Computed values

Compound & Symmetry & Case & Method & Remark & Result \\
\hline
lone potassium adatom on suspended monolayer graphene with a carbon monovacancy & - & - & rev-vdW-DF2 on r²SCAN+rVV10 geometries & the same calculation in r2SCAN+rVV10 missed its lab check & binding energy (at its deepest site, against the free atom, positive if bound) 2.36 eV; energy relative to the free atom (at the transition state for passing through) 6.24 eV; energy relative to an adatom on the pristine sheet (at its deepest site) -1.11 eV; energy relative to an adatom on the pristine sheet (at the transition state for passing through) 7.48 eV \\
Cu2O(100) with 5.6 bridging OH per nm² (a model of copper's native oxide) & - & reaction O-H* + Ru(PhEt)(Et-chd) → O-Ru(PhEt)(Et-chd·H)* (Ru(PhEt)(Et-chd) = (1-ethyl-1,4-cyclohexadiene)(ethylbenzene)ruthenium), 1.43 nm² cell, gas at 10 Pa & transition-state theory on rev-vdW-DF2//r²SCAN+rVV10 & this method missed its lab check on sticking probabilities; a lower path may exist; crowded by its periodic images & Arrhenius activation energy of the reaction from the adsorbed state (250 °C) 1.58 eV; log10 of the rate constant of the reaction from the adsorbed state in s⁻¹ (250 °C) -2.7; log10 of the forward rate per site in s⁻¹, ignoring the reverse reaction (250 °C) -9.5 \\
bond-breaking step that turns adsorbed Hf(NH2)Cl4 into adsorbed Hf(NH)Cl4 plus hydrogen adatom on Hf/N-terminated HfN(100) & - & - & harmonic transition-state theory on rev-vdW-DF2 & this method missed its lab check on barriers; the program warned about an electronic state & log10 of the forward rate constant in s⁻¹ (200 °C) -0.2; log10 of the forward rate constant in s⁻¹ (300 °C) 2.0; log10 of the forward rate constant in s⁻¹ (400 °C) 3.6; log10 of the backward rate constant in s⁻¹ (300 °C, per site at unit coverages) -1.2 \\
O vacancy decorated with H and F near the interface of amorphous HfO2 on amorphous InGa3Zn2O8 & - & d_int = 0.7 Å (in a-InGa3Zn2O8, from interface #1) & HISS & one site in one model; a nearby site is lower; a lower state of another sort isn't counted; a lower structure may be missing; not checked against measurements & binding energy (positive if bound) relative to a free H atom and a free F atom (charge +2 before and after) 7.22 eV; binding energy (positive if bound) relative to a free H atom and a free F atom (Fermi level at the VBM of amorphous InGa3Zn2O8) 7.22 eV; binding energy (positive if bound) relative to a free H atom and a free F atom (Fermi level at mid-gap of amorphous InGa3Zn2O8) 7.22 eV \\
perovskite BaTiO3 & - & (001) film at -3% biaxial strain, space group P4mm & PBEsol & not checked against measurements & computed band gap 1.9 eV \\
HfO2(-111) (monoclinic, hydroxylated, 2.3 terminal OH nm⁻² + 2.3 bridging OH nm⁻²) & - & O atom (in C3H5O2; bonded to C, and to Hf of the surface; one of 2 alike) of reacted EtCOOH (split into C3H5O2 (on Hf) and H (on O)), areal coverage of 0.76 per square nanometer & r²SCAN ΔSCF on r²SCAN+rVV10 geometries & not checked against measurements; other products may be lower & core-level O 1s binding-energy shift (relative to O bonded to C in gaseous EtCOOH) -0.94 eV; initial-state part of the O 1s shift (relative to O bonded to C in gaseous EtCOOH) 0.83 eV; final-state (screening) part of the O 1s shift (relative to O bonded to C in gaseous EtCOOH) -1.77 eV \\
amorphous In-Ga-Zn-O (In:Ga:Zn = 1:3:6) & - & Ga atom (bonded to 4 O; 3.97 Å from the defect) at an O vacancy holding one H (charge -1; as H on metal; the missing O was bonded to 1 Ga and 3 Zn; nearest metals Ga at 1.7 Å, Zn at 2.0 Å, Zn at 2.7 Å, Zn at 3.1 Å and Zn at 3.2 Å) & LAK on r²SCAN geometries & such values missed their lab check; a learned potential made the glass; it may ionize in a larger cell; metals trap two of the electrons, and in HSE06 such forms are almost never as stable as charge +1 & quadrupole coupling C_Q of ⁷¹Ga 20.6 MHz \\
the gas-phase dissociative electron attachment e⁻ + InHEt2 → InHEt + C2H5⁻ & - & - & r²SCAN-D4//ωB97X-D3(BJ) & not checked against measurements & thermochemical threshold energy at 0 K 2.60 eV \\
4H-SiC (P63mc) with Te on 2.08% of the Si sites (1.0×10²¹ cm⁻³) & - & periodic array of neutral dopants, site beside 4 C (hexagonal), at the undoped r2SCAN lattice, site symmetry 3m, no spin-orbit coupling & LAK on r²SCAN geometries & not checked against measurements; another form is close in energy, and other methods may prefer it & mean energy of the Te s level in the conduction band (above the valence band edge) 3.49 eV; bottom of the Te s level in the conduction band (above the valence band edge) 3.39 eV; top of the Te s level in the conduction band (above the valence band edge) 3.63 eV; filling of the Te s level in the conduction band 0.0 %; share on Te of the Te s level in the conduction band 31 % \\
Al2SiO5 in non-crystalline form & - & reaction Si-O + H2O → Si-OH + H-O of one molecule with one Si-O bond, one site chosen for a low-lying TS, bond length 1.57 Å, attacked Si neighbors: 4 O, leaving O neighbors: 1 Si + 1 Al, Si–O–Al angle: 147° & rev-vdW-DF2 on r²SCAN+rVV10 geometries & the same calculation in r2SCAN+rVV10 missed its lab check on reaction energies; a learned potential made the glass; other bonds change too; the search is unsure in glasses with a metal; the attacked bond doesn't fully break & reaction energy (from the free gas and the empty glass, negative if favourable) -0.53 eV \\
the aqueous cleavage of the Si-O bond of Si(OH)3-OB(OH)3⁻ (a cluster model of borosilicate glass) by F⁻ & - & 3 further explicit waters, etchant at 1 mol/L, associative path & PBE0-D3(BJ)/SMD//B3LYP-D4 & this method missed its lab check; continuum solvation is poor at so high a charge & Gibbs energy barrier at 25 °C (largest rise from the reactants or any minimum reached first) 82.4 kJ/mol; log10 of the Eyring rate per bond in s⁻¹ (25 °C, 1 mol/L of etchant) -1.6 \\
gaseous RhO3 & - & name: rhodium trioxide & CCSD(T)//ωB97X-D3(BJ) & not checked against measurements & vertical ionization energy 11.53 eV; vertical electron affinity 3.65 eV; adiabatic electron affinity 3.80 eV; anion vertical detachment energy 3.93 eV \\
amorphous InGaZnO4 quenched at 270 K/ps & - & In atom (bonded to 6 O; 3.69 Å from the defect) at an O vacancy holding two H (charge +2; as one H on metal and a hydroxyl; the missing O was bonded to 1 In, 1 Ga and 2 Zn; nearest metals Ga at 1.8 Å, Zn at 2.1 Å, In at 2.3 Å, Zn at 2.5 Å and Zn at 3.3 Å) & HSE06 on r²SCAN geometries & such values missed their lab check, which had only other elements; a learned potential made the glass & quadrupole coupling C_Q of ¹¹⁵In 180 MHz \\
polar orthorhombic (Pca21) Hf0.5Zr0.5O2 with Gd on 6.25% of the cation sites and compensating vacancies on 1.56% of the O sites & - & (111) film at +1% biaxial strain, one quasi-random Hf15Zr15Gd2O63 cell, uniform polarization reversal with the polar and spacer layers swapping roles & PBEsol & not checked against measurements & switching barrier 37.9 meV per formula unit; energy of the reversed state relative to the start, with the dopants left in place 15.1 meV per formula unit; spontaneous polarization (half the charge switched along c) 46.1 μC/cm² \\
reaction chain-C6* → CCCC* + C2* on Ru/Si-terminated CsCl-type RuSi(110) & - & chain-C6: a chain of bare carbon atoms & rev-vdW-DF2 & this method missed its lab check; the surface itself rearranges; a much lower path may exist & activation barrier from the adsorbed reactant 1.93 eV \\
Si(100)-2×1 saturated with one NH2 and one H per dimer (NH2 groups aligned on one side of the row) & - & band of the Si-H stretch of SiH bonded to three Si (one mode per cell) at the reacting site before the step N-H* + SiMe3(NMe2) → N-SiMe3* + HNMe2, 1.2 nm² surface cell & r²SCAN+rVV10 & - & harmonic wavenumber 2124 cm-1; anharmonic wavenumber (Morse estimate) 2042 cm-1; harmonic wavenumber with D in place of H 1527 cm-1 \\
orthorhombic TiPtSi & Pnma, #62 & crystal structure from r2SCAN, cell edges b, a, c in order of increasing length & r2SCAN & - & ballistic conductance per area (across the (001) plane) 0.0809 ×10¹⁵ S/m²; ballistic conductance per area (across the (100) plane) 0.0646 ×10¹⁵ S/m²; ballistic conductance per area (across the (010) plane) 0.0882 ×10¹⁵ S/m²; ballistic conductance per area (across the (110) plane) 0.0839 ×10¹⁵ S/m²; ballistic conductance per area (across the (101) plane) 0.0697 ×10¹⁵ S/m²; ballistic conductance per area (across the (011) plane) 0.0868 ×10¹⁵ S/m² \\
two-atom system of uncharged K and Ru in free space & - & head-on approach along the lowest potential curve found, at the stated c.m. energy & scalar-relativistic ωB97M-V & not checked against measurements & distance of closest approach (at 1 eV) 1.947 Å; distance of closest approach (at 3 eV) 1.754 Å; distance of closest approach (at 10 eV) 1.536 Å; distance of closest approach (at 30 eV) 1.305 Å; distance of closest approach (at 100 eV) 1.028 Å; distance of closest approach (at 300 eV) 0.804 Å \\
single V atom on freestanding graphene with a four-atom vacancy (one C atom and its three neighbours missing) & - & - & r²SCAN+rVV10 & not checked against measurements; the atom falls into the opening, which then holds it; leaving the opening costs more & barrier to pass through the sheet from where it lands 0.00 eV \\
third intermediate in the aqueous cleavage of the Si-O bond of SiF3-OSi(OSiH3)3 (a cluster model of SiO2) by water & - & 3 further explicit waters, in pure water, associative path; at this point: adduct & B3LYP-D4/C-PCM & - & Si-O distance (bond to the leaving group) 1.908 Å \\
N2H4 on a hydroxylated hexagonal La2O3(0001) slab with 10.0 surface OH per nm² & - & molecular adsorption, coverage 0.83 nm⁻² & r²SCAN+rVV10 & distant slab atoms move, so it may depend on the cell's size; one of several forms of this termination; the surface is metastable, as it has a lower form; a bond of the surface opens & deformation energy of the surface 0.31 eV; deformation energy of the adsorbate 0.02 eV; interaction energy of the deformed adsorbate and surface -1.34 eV; nonlocal dispersion term of the adsorption energy -0.22 eV; zero-point energy change on adsorption 0.08 eV; highest harmonic wavenumber of the adsorbate 3504 cm-1 \\
the gas-phase reaction SiH2(NHtBu)2 → Si(NHtBu)2 + H2 & - & - & transition-state theory on ωB97M-V//PBE0-D3(BJ) & not checked against measurements & log10 of the high-pressure rate constant in s⁻¹ (200 °C) -19.3; log10 of the high-pressure rate constant in s⁻¹ (300 °C) -13.6; log10 of the high-pressure rate constant in s⁻¹ (400 °C) -9.6 \\
gaseous AuF3 & - & name: gold trifluoride & ωB97X-D3(BJ) & - & Hirshfeld charge on the Au atom 0.82 e; least positive Hirshfeld charge on one F atom -0.31 e; most positive Hirshfeld charge on one F atom -0.20 e \\
BN & F-43m & Be on B's site next to C on N's site, charge 0, C3v symmetry & RPBE at r²SCAN's lattice & - & mean distance from C to 3 B neighbours (for the defect's C) 1.547 Å; mean distance from Be to 3 N neighbours (for the defect's Be) 1.591 Å \\
gas-phase dissociation Si(nBu)F2 → SiF2 + nBu & - & - & CCSD(T)//ωB97X-D3(BJ) & not checked against measurements & bond dissociation energy at 0 K 1.62 eV \\
hydroxylated α-Al2O3(0001), with 15.3 bridging OH per nm² & - & reaction O-H* + SiHCl3 → O-SiHCl2* + HCl (first ligand exchange), 1.37 nm² cell & r²SCAN+rVV10 & - & length of the new Si-O bond in the product 1.59 Å \\
quartz (SiO2) & P3221, #154 & nitrogen-on-oxygen substitution next to interstitial fluorine, charge +1, spin 1/2, about C1 symmetry, nucleus: O with 2 Si at 1.58 to 1.63 Å, 2.73 Å from the atom with the most spin & HSE06 & - & principal ¹⁷O hyperfine value (smallest in size) 3.43 MHz; principal ¹⁷O hyperfine value (middle in size) 3.47 MHz; principal ¹⁷O hyperfine value (largest in size) -9.26 MHz; core-polarization part of the isotropic ¹⁷O hyperfine coupling 3.28 MHz \\
the reaction 3 Rh(CH2CHCH2)(CO)2(g) + 8 SiH3Cl(g) → Rh3Si4(s) + 3 CH3CHCH2(g) + 4 SiCl2(g) + 6 CO(g) + 21/2 H2(g) & - & - & RPBE//rev-vdW-DF2 & this method missed its lab check, putting depositions too far uphill & electronic reaction energy 2.57 eV; reaction free energy with each gas at 1 bar (200 °C) -5.48 eV; reaction free energy with each gas at 1 bar (300 °C) -7.02 eV; reaction free energy with each gas at 1 bar (400 °C) -8.57 eV \\
surface decomposition of AlCl3I* to AlCl2I* + Cl* on the Al termination of Al3Ta(110) & - & - & RPBE//rev-vdW-DF2 & - & activation barrier from the adsorbed reactant 0.75 eV \\
gas-phase dissociation SnH2(OMe)2 → SnH2(OMe) + OCH3 & - & - & PBE0-D3(BJ)//ωB97X-D3(BJ) & not checked against measurements & bond dissociation energy at 0 K 3.12 eV \\
clean copper (111) versus OH-terminated amorphous SiO2 (4.1 OH/nm²) & - & initial uptake of tetrakis(dimethylamido)titanium with no inhibitor, partial pressure of the precursor: 10 Pa & transition-state theory on rev-vdW-DF2//r²SCAN+rVV10 (no better than guessing on published processes) & this method missed its lab check on sticking probabilities; first steps on ideal surfaces, not a film's selectivity; one patch of a glass that a learned potential made; the slab has a lower form; this approach missed its lab check on selectivity; uptake on Cu(111) may be too high; uptake on SiO2 may be too high & log10 of the uptake rate on Cu(111) over that on SiO2 (150 °C) -6.4; log10 of the uptake rate on Cu(111) over that on SiO2 (250 °C) -6.3; log10 of the uptake rate on Cu(111) over that on SiO2 (350 °C) -5.1 \\
single Ag atom on unsupported 1H-phase TaS2 monolayer with one substitutional O at an upper-face S site & - & - & r²SCAN+rVV10 on rev-vdW-DF2 geometries & not checked against measurements; noisy, as this method makes the sheet falsely magnetic & barrier to pass through the sheet from where it lands (from above) 3.91 eV; barrier to pass through the sheet from where it lands (from below) 4.08 eV \\